We ran MS0 on CdSnMg2O4 in Pmm2 (remark: doubtful: it includes the strain energy of another functional's geometry) and found that its formation energy is -1.70 eV/atom.
We ran PET-OMat-S (machine-learned potential) on SnPb5S3TeSe2 in Cm and found that its formation energy is -0.49 eV/atom.
We ran SevenNet-0 (machine-learned potential) on AsSO in I4/mmm and found that its formation energy is -0.28 eV/atom.
We ran SOGGA on BaIrSn in P4/nmm and found that its formation energy is -0.45 eV/atom.
When Zr3Cr2C2N3 in R3m is calculated with DFT (PBEsol), the formation energy is -0.95 eV/atom.
We ran DFT (r2SCAN) on BeAg2SnSe4 in I-4 and found that its formation energy is -0.45 eV/atom.
We ran PET-OMat-S (machine-learned potential) on Pd2AuMg in P42/mmc and found that its formation energy is -0.49 eV/atom.
We ran MACE-MPA-0 (machine-learned potential) on WCo3CuAl3 in P4mm and found that its formation energy is -0.06 eV/atom.